Calculations on AgCdInS3 (space group Cm) with r²SCAN+rVV10 yield a density of 4.86 g/cm3, an energy above the convex hull of competing phases of 20 meV atom⁻¹ and a cohesive energy of 3.34 eV/atom.
With r2SCAN meta-GGA, we obtain for a (102)-oriented ScNiGa5 surface (space group P4/mmm, #123) (nonmagnetic calculation) a γ_surf of 1.1 J/m².
Calculations on Sr2FeTaO6 (space group P21/c, #14) with r²SCAN+U yield a maximum atomic magnetic moment μ_max of 4.03 Bohr magnetons, a spontaneous magnetization of 0.00 T and an energy advantage of parallel spin alignment over the best alternative arrangement of -23 meV per magnetic atom.
With r2SCAN meta-GGA, we obtain for a (0001)-oriented Sc2NbNi9 surface (space group P63/mmc, #194) (nonmagnetic calculation) a work function of 4.5 eV.